Calculated properties

Formula, Space group, Case, Functional, Remark, Result
TiRhCuGa, F4̄3m, +1.2% biaxial strain parallel to (111), r2SCAN+rVV10, -, cell volume per atom 13.9 A^3/atom
MgScTi, P3m1, -, PBEsol, -, frequency of the lowest Γ-point optical mode (negative values denote imaginary frequencies) 102.9 1/cm; ab-plane electron-phonon resistivity at room temperature 115.8 μΩ-cm; phonon-limited resistivity along the c axis at room temperature 147.4 μΩ-cm; electron-phonon mass enhancement parameter λ 0.552; conduction-electron mean free path at room temperature 2.162 nm
MoPt₂Ag, P4/mmm, -, OFR2, -, formation enthalpy -0.24 eV per atom
Pb₅Ge₂S₅Se₂, R3m, -, PBEsol, without LO-TO splitting, top zone-centre optical mode 239 1/cm
Cd₃Zn₂Se₂Te₃, Imm2, -, SevenNet-0 (machine-learned potential), -, formation enthalpy -0.54 eV per atom
ordered Cd₀.₅Zn₀.₅S, R3m, -, r2SCAN+SOC, -, cell volume per atom 22.4 A^3/atom
Nb₃VAu₄, I4/mmm, -, HSE06, -, formation enthalpy -0.11 eV per atom
Ta4CN, C2/m, -, HISS, -, calculated VBM–CBM gap 0.00 eV
Pb₄CGe₃, P4̄m2, -, PBEsol, without LO-TO splitting, top zone-centre optical mode 372 1/cm
K₂SbO₃F, I4mm, -, RPA@r2SCAN, -, formation enthalpy -2.03 eV per atom
RbAgZnS₂, C2/c, -, r²SCAN, -, directionally averaged hole effective mass (harmonic mean) 0.441 mₑ
rhombohedral Ca₃SiO₅, R3m, "(101̄0)-plane biaxial strain: -3.6%, cell clamped out of plane", PBEsol, -, E(ε) − E(0) 28.77 meV atom⁻¹; average in-plane stress (σxx + σyy)/2 (tensile > 0) -10.31 GPa
elpasolite-type Cs₂NaAlF₆, -, +1% biaxial strain parallel to (001), HSE06, -, ρ 4.353 g/cm³; ⟨dNN⟩ 2.146 Å; shortest Al nearest-neighbour distance 1.837 Å; distance from aluminum to the furthest atom in its first coordination sphere 1.839 Å; relative change in the (001) interplanar spacing -1.364 %
ZrNi6Al, P4/mmm, -3% biaxial strain in the (110) plane, LDA, -, calculated VBM–CBM gap 0.00 eV
ScTi₂PtN, I4/mcm, -, LDA, "doubtful: the average over energy may be far from the value at the Fermi level itself, and can even change the other way", mean density of states in a window of roughly ±0.2 eV centred on EF 0.464 states/eV per atom
Au2Ag3, C2/m, -, PBEsol, -, frequency of the lowest Γ-point optical mode (negative values denote imaginary frequencies) 83.04 1/cm